Computed values

Calculations on the reaction CH2CH(CH2)O* + O* → CH2CH(CH)O* + OH* on Rh(211) with RPBE//rev-vdW-DF2 (remark: not checked against measurements) yield a reaction energy (each species adsorbed separately) of -0.15 eV.
With PBEsol on HSE06 geometries, we obtain for La on Zr's site in HfZrO4 (space group Pc) (polar orthorhombic phase, Hf and Zr in alternate (001) planes, charge +2, spin 3/2, about C1 symmetry, nucleus: O with 2 Hf at 2.08 to 2.09 Å, 1 O at 2.29 Å and 1 La at 2.43 Å, 4.4 Å from the atom with the most spin) (remark: a lower, rearranged state exists; the ground state is unsure; the defect's images may have set the spin's place) an isotropic ¹⁷O hyperfine coupling a of -11.0 MHz, an axial ¹⁷O hyperfine coupling b (A∥ = a + 2b) of -17.4 MHz, a quadrupole coupling eQVzz/h of ¹⁷O of -5.04 MHz and a net spin on the atom (in its Voronoi cell) of 0.343 electrons.
Calculations on the reaction of aqueous OH⁻ with SiH2(SiH3)-F (a cluster model of Si after halogen etching) that breaks the Si-F bond (with 3 extra explicit water molecules and 1 M etchant, via an associative route) with ωB97M-V/SMD//B3LYP-D4 (remark: this method missed its lab check) yield a Gibbs energy of the reactant complex relative to the separated reactants (25 °C) of 34.5 kJ/mol, a Gibbs energy of the intermediate relative to the separated reactants (adduct, 25 °C) of -21.7 kJ/mol, a Gibbs energy of the second transition state relative to the separated reactants (Si-F breaks, 25 °C) of -15.8 kJ/mol and a Gibbs energy of the product complex relative to the separated reactants (25 °C) of -31.7 kJ/mol.
Calculations on substitutional Cu (Cu_Si) in Si-I (charge -2, spin 1/2, about Cs symmetry, nucleus: Si with 4 Si at 2.36 Å, 7.54 Å from the atom with the most spin, mean of 2 alike) with PBEsol on HSE06 geometries (remark: the isotropic part lacks core polarization) yield an isotropic ²⁹Si hyperfine coupling a of -18.7 MHz and an axial ²⁹Si hyperfine coupling b (A∥ = a + 2b) of -2.30 MHz.
With PBE0-D3(BJ)/SMD//B3LYP-D4, we obtain for the hydrolytic cleavage of the Si-Si bond of SiH2F-SiH3 in liquid water (cluster model for Si) (3 additional explicit water molecules, pure water, associative pathway, not the lowest one found) (remark: this method missed its lab check) a Gibbs energy barrier at 25 °C (largest rise from the reactants or any minimum reached first) of 92.5 kJ/mol.
Calculations on a Li antisite on the Al site (Li_Al) in Al3Li (space group Pm-3m) with PBEsol + defect scattering theory (remark: not checked against measurements) yield a residual resistivity in the dilute limit of 2.90 μΩ cm per at.%.
With r2SCAN, we obtain for a freestanding nanowire (growth direction [100], diameter 0.44 nm) of NbAs (space group I4_1md) (3 atoms per unit cell, composition NbAs2, T = 300 K, transport along the wire axis) (remark: not checked against measurements; magnetic here, unlike the bulk, perhaps spuriously) a ballistic conductance of 1.40 G₀, a ballistic conductance per cross-sectional area of 0.706 ×10¹⁵ S/m², a ratio to the bulk's ballistic conductance per area of 14.0, a ratio to the bulk's conductivity (at the same constant relaxation time) of 11.7 and a share of the ballistic conductance in the majority spin channel of 100 %.
Calculations on an In atom (neighbours O at 2.09, 2.13, 2.14, 2.16, 2.20 and 2.24 Å; nearest metal In at 3.09 Å) in non-crystalline In–Ga–Zn oxide with [In]:[Ga]:[Zn] = 1:2:1 (pristine, quenched model 1) with LAK ΔSCF on r2SCAN geometries (remark: not checked against measurements; a learned potential made the glass) yield a core-level In 3d binding-energy shift (relative to its element's mean in the defect-free film) of -0.56 eV.